DFT results

isolated Co adatom on 2 ML of pseudomorphic Ag on Mo(110) by transition-state theory on r2SCAN+rVV10 (remark: not checked against measurements; a lower site may have been missed; a lower route may have been missed; the added element's arrangement is assumed; the prefactor is assumed, and may be tenfold off) -> adatom-surface atom exchange rate per path at 25 °C 0.44 s⁻¹, adatom-surface atom exchange rate per path at 100 °C 170 s⁻¹, adatom-surface atom exchange rate per path at 250 °C 150000 s⁻¹, adatom-surface atom exchange rate per path at 400 °C 6.6e+06 s⁻¹
single W adatom on Al-substituted Cu(111) (Al in 1/4 of the top layer) by transition-state theory on RPBE with r2SCAN+rVV10's prefactor (remark: not checked against measurements; functionals disagree on its spin; the added element's arrangement is assumed; the prefactor is assumed, and may be tenfold off) -> adatom-surface atom exchange rate per path at 25 °C 160 s⁻¹, adatom-surface atom exchange rate per path at 100 °C 16000 s⁻¹, adatom-surface atom exchange rate per path at 250 °C 2.9e+06 s⁻¹, adatom-surface atom exchange rate per path at 400 °C 5.2e+07 s⁻¹
single Co adatom on Pd-substituted Al(111) (Pd in 1/4 of the top layer) by transition-state theory on r2SCAN+rVV10 (remark: not checked against measurements; the search for paths was incomplete; the adatom is metastable, as it's lower once it enters or rearranges the surface; functionals disagree on its spin; the added element's arrangement is assumed) -> adatom-surface atom exchange rate per path at 25 °C 6.7e+08 s⁻¹, adatom-surface atom exchange rate per path at 100 °C 4.2e+09 s⁻¹, adatom-surface atom exchange rate per path at 250 °C 3.4e+10 s⁻¹, adatom-surface atom exchange rate per path at 400 °C 1.1e+11 s⁻¹
Zr_1 on Rh(110) by transition-state theory on r2SCAN+rVV10 with PBEsol's prefactor (remark: this method missed its lab check on barriers; the adatom is metastable, as it's lower once it enters or rearranges the surface; the slab's magnetism may be an artefact; the prefactor is assumed, and may be tenfold off) -> adatom-surface atom exchange rate per path at 25 °C 2.9e+06 s⁻¹, adatom-surface atom exchange rate per path at 100 °C 4.1e+07 s⁻¹, adatom-surface atom exchange rate per path at 250 °C 8.2e+08 s⁻¹, adatom-surface atom exchange rate per path at 400 °C 4.3e+09 s⁻¹
Ni_1 on Pd(100) by transition-state theory on r2SCAN+rVV10 with PBEsol's prefactor (remark: this method missed its lab check on barriers; the slab's magnetism may be an artefact; the prefactor is assumed, and may be tenfold off) -> adatom-surface atom exchange rate per path at 25 °C 4.1 s⁻¹, adatom-surface atom exchange rate per path at 100 °C 1000 s⁻¹, adatom-surface atom exchange rate per path at 250 °C 580000 s⁻¹, adatom-surface atom exchange rate per path at 400 °C 1.9e+07 s⁻¹
Al_1 on Ag(110) by transition-state theory on r2SCAN+rVV10 (remark: this method missed its lab check on barriers; the prefactor is assumed, and may be tenfold off) -> adatom-surface atom exchange rate per path at 25 °C 3.6e+09 s⁻¹, adatom-surface atom exchange rate per path at 100 °C 1.4e+10 s⁻¹, adatom-surface atom exchange rate per path at 250 °C 6.6e+10 s⁻¹
Ni_1 on Pt(100) by transition-state theory on r2SCAN+rVV10 (remark: this method missed its lab check on barriers; the prefactor is assumed, and may be tenfold off) -> adatom-surface atom exchange rate per path at 25 °C 22 s⁻¹, adatom-surface atom exchange rate per path at 100 °C 4100 s⁻¹, adatom-surface atom exchange rate per path at 250 °C 1.5e+06 s⁻¹, adatom-surface atom exchange rate per path at 400 °C 4.1e+07 s⁻¹
single Co adatom on Mg-substituted Ru(0001) (Mg in 1/4 of the top layer) by transition-state theory on r2SCAN+rVV10 with PBEsol's prefactor (remark: not checked against measurements; the slab's magnetism may be an artefact; the added element's arrangement is assumed; the prefactor is assumed, and may be tenfold off) -> adatom-surface atom exchange rate per path at 25 °C 3.6e-21 s⁻¹, adatom-surface atom exchange rate per path at 100 °C 1.7e-14 s⁻¹, adatom-surface atom exchange rate per path at 250 °C 6.7e-07 s⁻¹, adatom-surface atom exchange rate per path at 400 °C 0.011 s⁻¹
Zr_1 on Au(111) by transition-state theory on PBEsol with r2SCAN+rVV10's prefactor (remark: the same calculation in r2SCAN+rVV10 missed its lab check on barriers; the adatom is metastable, as it's lower once it enters or rearranges the surface; the prefactor is assumed, and may be tenfold off) -> adatom-surface atom exchange rate per path at 25 °C 2.5e+06 s⁻¹, adatom-surface atom exchange rate per path at 100 °C 4.4e+07 s⁻¹, adatom-surface atom exchange rate per path at 250 °C 1.2e+09 s⁻¹, adatom-surface atom exchange rate per path at 400 °C 7.2e+09 s⁻¹